LAK on r²SCAN geometries gives a Zn atom (bonded to 5 O; 3.06 Å from the defect) at interstitial H (charge -1; as H on metal; nearest metals Ga at 1.6 Å, Ga at 1.9 Å, Zn at 3.1 Å, In at 3.1 Å and Ga at 3.4 Å) in amorphous In-Ga-Zn-O (In:Ga:Zn = 2:1:2) (remark: such values missed their lab check; a learned potential made the glass; usually not the lowest form at this charge; includes a lasting rearrangement of the glass) a ⁶⁷Zn quadrupole coupling C_Q (eQV_zz/h) of -28.3 MHz.
DD-PBE0 predicts that F_O in amorphous In-Ga-Zn-O (In:Ga:Zn = 2:1:1) (site average) (remark: a learned potential made the glass; not checked against measurements; a lower hop is often missed; one hop doesn't show how mobile it is) has a minimum single-hop activation energy for F migration, q = +1 of 1.89 eV.
RPBE//rev-vdW-DF2 predicts that SiCl$_{2}$ on Si-terminated Mo$_{3}$Si(110) with 11.8 O atoms per nm² preadsorbed (supercell area of 1.35 nm²) (remark: the same calculation in rev-vdW-DF2 missed its lab check on clean surfaces; the surface itself rearranges; the layer rearranges into a higher form than its reference, and a lower one may exist; the layer has a lower arrangement that the search missed) has an adsorption energy E$_{ads}$ (negative = bound) of -1.03 eV and an adsorption energy difference from the bare surface (positive if weaker) of 0.63 eV.
r²SCAN+rVV10//rev-vdW-DF2 gives solid Pd(C8H8F6NO2)2 (C8H8F6NO2 has SMILES COCCN=C(C=C([O-])C(F)(F)F)C(F)(F)F) (molecular crystal, space group P-1, 2 formula units per primitive cell, an ordered model of a disordered crystal) (remark: the same calculation in rev-vdW-DF2 missed its lab check on differences between like compounds) an enthalpy change on sublimation at 298 K of 160.1 kJ/mol.
optB88-vdW//rev-vdW-DF2 predicts that the reaction 1/2 [ScI3]2(g) + 6 SiH2I2(g) → ScSi(s) + 5 SiHI3(g) + 7/2 H2(g) (remark: this method missed its lab check, putting depositions too far uphill) has an electronic energy of reaction of 1.21 eV, a Gibbs reaction energy at 200 °C, all gases at 1 bar each of 0.36 eV, a Gibbs reaction energy at 300 °C, all gases at 1 bar each of 0.21 eV and a Gibbs reaction energy at 400 °C, all gases at 1 bar each of 0.05 eV.
r²SCAN on r²SCAN+rVV10 geometries predicts that an Al atom (in CH6AlN2; bonded to N and C, and to 2 O of the surface) of the adsorbed product of the step O-AlMe2* + N2H4 → O-AlMe(NHNH2)* + CH4 (earlier: AlMe3 monomer binds at O-H and loses Me as CH4) on (101)-oriented α-cristobalite SiO$_{2}$ with a single-silanol surface concentration of 4.9 × 10¹⁴ cm⁻² (coverage 0.61 × 10¹⁴ cm⁻²) (remark: the product may have lower forms) has a Bader effective charge of aluminum in the ground state of 2.41 e, a net Bader charge of the core-ionized aluminum atom, core-hole charge included of 2.71 e and a Bader electron gain ΔN of the adsorbate in response to core ionization (overestimates the transferred charge) of 0.26.
r²SCAN+rVV10 gives the etch step (*N)3Si(OH) + H2O(g) → (*N)2Si(OH)2 + *NH (H2O breaking the Si-N back bond) on amorphous Si$_{3}$N$_{4}$ slab bearing 4.3 NH$_{2}$ and 4.3 NH per square nanometer of surface (central Si with r(Si–O) = 1.65 Å and r(Si–N) = 1.74, 1.75, 1.77 Å before reaction, scissile bond 1.77 Å, A$_{cell}$ = 1.16 nm²) (remark: its edge-sharing tetrahedra may be unusually reactive; one patch of a glass that a learned potential made; one site of one small amorphous model; the surface is metastable, as it has a lower form) a length of the newly formed Si–O bond in the product of 1.63 Å and a length of the newly formed N–H bond in the product of 1.01 Å.
PW6B95-D3(BJ)//ωB97X-D3(BJ) predicts that an intermediate minimum on the potential energy surface for the gas-phase ligand exchange Mo(CH₂CHCH₂)₄ + AlCl₃ → Mo(CH₂CHCH₂)₃Cl + Al(CH₂CHCH₂)Cl₂ (singlet spin state, old bonds retained alongside the new) (remark: not checked against measurements) has a ΔH_298 with respect to the isolated reactants of -45.1 kJ/mol.